Computed values

Y_Al at the unstable stacking fault along the 1/6[112̄] slip path on (111) in cubic aluminium (Al) in Fm3̄m, No. 225 was studied in r2SCAN (remark: not checked against measurements), where its segregation energy at the site closest to the fault plane (negative = bound) equals -0.393 eV and its Δγ per 1% of sites (dilute random solution estimate) equals -22.4 mJ/m². the Ba₃Ti₂O₇ member of the Ruddlesden-Popper homologous series (stress-free, space group Fmm2, the ideal Ruddlesden-Popper cell's axes a ≤ b) was studied in r²SCAN+rVV10, where its a-axis lattice constant equals 4.010 angstrom, its b-axis length equals 4.010 angstrom, its cell length c equals 21.197 angstrom and its volume per f.u. equals 170.43 Å^3. The reaction O-H* + GeMe4 → O-GeMe3* + CH4 (first ligand exchange) on α-cristobalite SiO₂(101) slab with 4.9 single Si–OH groups per square nanometer of surface (1.63 nm² supercell) was studied in r²SCAN+rVV10, where its highest occupied orbital energy E_HOMO of the reacted slab (vacuum level at zero, any gaseous product desorbed) equals -7.25 eV, its vacuum-aligned lowest empty level of the slab after reaction and purge of any gaseous product equals -1.25 eV and its difference in surface-normal dipole per cell, reacted surface without any gaseous product minus the step's starting surface (positive towards the vacuum) equals 0.33 e Å. An H atom (neighbours In at 1.71 Å (which has 3 O); nearest O at 2.88 and 3.12 Å) at an O vacancy holding two H (charge +2; as one H on metal and a hydroxyl; the missing O was bonded to 2 In and 1 Zn; nearest metals In at 2.0 Å, Zn at 2.5 Å, Zn at 2.8 Å, Zn at 3.7 Å and Ga at 4.0 Å) in amorphous InGaZnO4 of low density (4.75 g/cm³) was studied in HSE06 on r²SCAN geometries (remark: such values missed their lab check, which had only other elements; a learned potential made the glass; includes a lasting rearrangement of the glass), where its ²H quadrupolar coupling constant (C_Q) equals 0.062 MHz and its EFG tensor asymmetry equals 0.02. anatase TiO2 with 1 Ba for Ti and 2 Ta for Ti in 16 formula units (lowest arrangement found, stress-free) was studied in LDA (remark: the same calculation in r2SCAN+rVV10 missed its lab check; the rutile cell is partly reconstructed; the rutile cell can't hold a distortion that may lower it; these methods wrongly put other TiO2 phases below rutile), where its energy difference ΔE relative to the rutile structure equals -73.5 meV per formula unit. The removal of one surface atom as AlCl3(g) on initially bare a-Al₂O₃ with 5.4 HCl adsorbed per nm² (1.11 nm² surface cell) was studied in r²SCAN+rVV10 (remark: not checked against measurements; a rebuilt layer, which a real surface needn't reach; an upper bound; one patch of a glass that a learned potential made), where its ΔE_removal at the most favorable site found, with any ligands drawn from the surface equals 2.99 eV. Within a collision-limit estimate on ωB97M-V//PBE0-D3(BJ), the gas-phase reaction BMe2(OMe) → BMe2 + OMe (remark: not checked against measurements) is found to have a log10(k∞,max/s⁻¹) at 200 °C of -43.6, a log10(k∞,max/s⁻¹) at 300 °C of -32.6 and a log10(k∞,max/s⁻¹) at 400 °C of -24.9. Within transition-state theory on PBE0-D3(BJ), the gas-phase reaction Bi(NEtMe)3 + NH3 → Bi(NH2)(NEtMe)2 + HNEtMe (remark: not checked against measurements; the barrier from the reactants' complex may be much higher) is found to have a log10 of the pseudo-first-order rate constant in s⁻¹ at 100 Pa of co-reactant and 200 °C of -3.3, a log10 of the pseudo-first-order rate constant in s⁻¹ at 100 Pa of co-reactant and 300 °C of -2.3 and a log10 of the pseudo-first-order rate constant in s⁻¹ at 100 Pa of co-reactant and 400 °C of -1.6. the reaction Ni(iPr-amd)* + H* → Ni* + HiPr-amd* on Si-terminated NiSi2(111) (HiPr-amd: N,N'-diisopropylacetamidine, iPr-amd: N,N'-diisopropylacetamidinate) was studied in rev-vdW-DF2 (remark: this method puts whole depositions too far uphill), where its ΔE_rxn (species adsorbed separately) equals 0.68 eV. As at the O position in ferroelectric lithium metaniobate in R3c, No. 161 was studied in r²SCAN with HSE06 band edges (remark: the host's gap is unsure; this method missed its lab check), where its (3+/+) defect level above the top of the valence band equals 3.39 eV, its (3+/+) defect level below the bottom of the conduction band equals 1.64 eV, its (+/-) defect level above the top of the valence band equals 3.81 eV and its (+/-) defect level below the bottom of the conduction band equals 1.22 eV. aluminum-doped tetragonal Hf₀.₅Zr₀.₅O₂ (space group P42/nmc) with Al on 6.25% of its cation sites and compensating vacancies on 1.56% of its O sites (epitaxially strained to the (001) plane of the polar phase at -1% biaxial strain, in its own lowest-energy orientation, single Hf₁₅Zr₁₅Al₂O₆₃ SQS) was studied in r²SCAN+rVV10 (remark: this method missed its lab check), where its relative energy (polar Pca2_1 film = 0) equals 14.1 meV per formula unit. Within r2SCAN, an O atom (bonded to 4 In; 3.05 Å from the defect) at an O vacancy (charge +2; the missing O was bonded to 3 In and 1 Ga; nearest metals In at 2.2 Å, Ga at 2.2 Å, In at 2.4 Å, In at 2.7 Å and Zn at 3.0 Å) in amorphous oxide with a metal composition of In:Ga:Zn = 4:1:1 (remark: not checked against measurements; a learned potential made the glass; includes a lasting rearrangement of the glass; without the cell's charged background, about 0.2 eV higher per unit of positive charge; with the core hole its sign may differ) is found to have an O 1s XPS binding energy shift (initial-state approximation) referenced to the mean of all O sites in the defect-free film of 0.60 eV and an initial-state O 1s core-level shift (CLS) from the same atom's binding energy in the pristine structure of -0.02 eV. Within B2GP-PLYP-D3(BJ)//ωB97X-D3(BJ), BCl(O₂CH)⁻ formation by electron attachment to gas-phase BCl₂(O₂CH) with loss of a neutral chlorine atom (remark: not checked against measurements) is found to have a 0 K thermochemical threshold energy of 3.18 eV. the F-transfer step from adsorbed Mo(C₂H₅)F₂ to the Mo(110) surface, Mo(C₂H₅)F₂* → Mo(C₂H₅)F* + F* was studied in rev-vdW-DF2 (remark: the saddle has no imaginary mode on a rigid slab), where its Mo-F bond length in the transition state (breaking bond) equals 2.58 angstrom, its q_ads(TS), net Bader charge equals -0.89 e and its zero-point vibrational energy correction to the forward reaction barrier equals -0.03 eV. Within r²SCAN+rVV10, rs-Ga₀.₇₅Sc₀.₂₅N with 12.5 cation% Y (stress-free, Ga₃₀Sc₁₂Y₆N₄₈ SQS supercell, one configuration) is found to have an effective coordination number around N of 5.3 and a mean interatomic distance from N to its bonded neighbors of 2.154 angstrom. Within RPBE//r²SCAN+rVV10, the reaction AsH2C(CH3)3(g) → AsHC(CH3)3* + H* (dissociative adsorption) at the two atoms of the upper terrace's last dimer (bare Si and bare Si) on stepped Si(001)-(2×1) with rebonded SB steps, H-terminated except at the reaction site (4.73 nm² surface cell) (remark: r2SCAN+rVV10 missed its lab check on barriers) is found to have an E_a (relative to the adsorbed state) of 0.37 eV, an apparent barrier referenced to separated reactants of -0.02 eV and a reverse barrier of 1.63 eV. OH⁻ attack on the germanium model cluster GeH(GeH₃)₂-H in water with cleavage of the Ge–H bond (no further explicit waters, etchant at 1 mol/L, direct path with no adduct) was studied in ωB97M-V/SMD//B3LYP-D4 (remark: this method missed its lab check; rough, as its top isn't a saddle; with so few waters the separated reactants lie too high, so the etchant seems too reactive; ωB97M-V's barriers for Ge and SiGe are far above those from measured etch rates), where its free energy of activation ΔG_act (25 °C, max. rise from reactants or any prior minimum) equals 79.9 kJ/mol, its log10 of the pseudo-first-order Eyring rate constant per bond in s⁻¹ at 25 °C and 1 mol/L etchant equals -1.2 and its log_10 of the per-bond second-order Eyring rate constant (M⁻¹ s⁻¹) at 25 °C in the dilute limit equals -1.2. Within HISS, one added water molecule (whole or as two hydroxyls) in amorphous In-Ga-Zn oxide (In:Ga:Zn = 2:3:1) (at a site beside a void where it rests at charge 0 as two hydroxyls, with O bonded to In at 2.09 Å, In at 2.21 Å, and O bonded to Zn at 1.94 Å, In at 2.14 Å) (remark: a learned potential made the glass; not checked against measurements, and a related check on crystals missed; one site in one model) is found to have a relative energy of the two-OH form (intact molecule taken as zero) of -0.79 eV. a freestanding ZrO₂ membrane with (100) faces and 6 cation layers, derived from the antipolar orthorhombic Pbca polymorph (hkl in the 10.1 × 5.3 × 5.1 Å cell setting, 1 H₂O/27 Å² adsorbed on each face) was studied in one-shot HSE06 on r²SCAN+rVV10 orbitals and geometries (remark: not checked against measurements; sensitive to the arrangement of H), where its change in ionization potential relative to the bare film (from the bulk VBM, averaged over both surfaces) equals -0.74 eV. orthorhombic Ge₃Ir₂Lu₃ in Cmcm, No. 63 (relaxed using the r2SCAN functional, a the shortest axis and c the longest) was studied in r2SCAN, where its Fermi velocity averaged over the Fermi surface equals 5.08 ×10⁵ m/s. Within RPBE//rev-vdW-DF2, Cu(111) with adsorbed cyclo-C(O)CCCHCHCHCHCH (remark: the same calculation in rev-vdW-DF2 missed its lab check) is found to have an E_form (ref. H₂O(g), CH₄(g), H₂(g)) of 14.41 eV. SiCH₃(ads) on Ir(111) was studied in rev-vdW-DF2, where its net QTAIM charge on the adsorbate equals 1.26 e, its Δφ on adsorption at 1.03 nm² per adsorbate equals -0.72 eV and its highest-frequency harmonic mode of the adsorbate equals 3034 cm^-1. the gas-phase reaction Zn(C₂H₅)₂ + CH₃OH → Zn(C₂H₅)(CH₃O) + C₂H₆ was studied in ωB97M-V//ωB97X-D3(BJ) (remark: this method missed its lab check on activation energies), where its enthalpic barrier at 298 K from infinitely separated reactants along the singlet reaction path equals 61.7 kJ/mol. Within r2SCAN, Al interstitial in a-SiOCN with 11% H (q = 0 e, averaged over the simulation cells) (remark: not checked against measurements; the glass is a bond-switching model; a lower path may be missing) is found to have a barrier to diffuse 10 Å from its lowest-energy site of 2.91 eV.